## Sr3Ta4O12 (Im-3)
r²SCAN results
small-sphere absorption in water over the 400–700 nm range: 2.5 μm²/μm³
small-sphere absorption in water over the 700–1350 nm range: 48 μm²/μm³

## CrMnGaC (P-6m2)
r2SCAN+SOC results
MCA constant: 0.15 MJ/m³
magnetocrystalline anisotropy energy: 0.021 meV per magnetic atom

## zinc-blende GeSi (F-43m), interstitial Mn
DD-RSH-CAM results
remark: further charges may be stable
ZPL position for hole capture by a center of charge +1: 0.77 eV
E_rel (h⁺ capture at q = +1): 0.11 eV
photoluminescence peak energy for radiative recombination of a valence-band hole with the defect in charge state +1: 0.66 eV
emission FWHM at 300 K for hole capture in charge state +1: 0.17 eV

## C22H30N4O12Zn3 (P-1)
r2SCAN+rVV10 shifted to the HSE06 gap results
ideal PCE at 0.5 μm absorber thickness (direct transitions only): 1.1 %